DFT results

(101) surface of α-cristobalite SiO₂ with 4.9 Q³ silanols/nm², band of the rock of CH3 bonded to Si (the highest in wavenumber of 3 such; 3 modes per cell) at the reacting site before the step O-SiMe3* + SiCl4 → O-SiCl3* + SiMe3Cl (earlier: SiMe3(NMe2) binds at O-H and loses NMe2 as HNMe2), 1.6 nm² per periodic cell by GGA-PBEsol (remark: such values missed their lab check in r2SCAN+rVV10) => harmonic wavenumber (intensity-weighted mean) 830 cm-1
aqueous conversion of [Mn(C4H3O6)(H2O)3]⁻ (octahedral, sextet, ligand bound by 1 alcohol O and 2 carboxyl O, protonated at alcohol O) to [Mn(C4H4O6)(OH)(H2O)3]⁻ (octahedral, sextet, ligand bound by 2 carboxyl O, protonated at alcohol O ×2), balanced by liquid water; ligand, in any protonation state: L-tartrate by PBE0-D3(BJ)/SMD//B3LYP-D4 with no outer waters (remark: not checked against measurements) => standard Gibbs energy change at 25 °C 6.1 kJ/mol
amorphous phase of La₂Si₂O₇, reaction Si-O + HCl → Si-Cl + H-O of one molecule with one Si-O bond, after reaction at a typical 1.66 Å bond between the Si under attack (4 O neighbors) and the leaving O (2 Si neighbors, bond angle 118°) by r2SCAN+rVV10 (remark: a learned potential made the glass; other bonds change too; the molecule splits at another bond first) => Bader charge of the attacked Si 3.14 e, Bader charge of the leaving O -1.50 e, Bader charge of the molecule's Cl -0.77 e, Bader charge of the transferred H 0.68 e
4H-silicon carbide in P6₃mc, hexagonal, pair made of oxygen at an interstitial site and hydrogen at an interstitial site, spin magnetic moments of 1 and 0 μB in charge states 0 and -1, respectively, metastable in charge state -1 by HSE06 (remark: one charge is never the lowest (negative U); one charge would lose its carrier to a band; such barriers missed their lab check, and real ones can be far lower) => classical capture barrier from the configuration-coordinate curves (electron capture at charge 0) 0.16 eV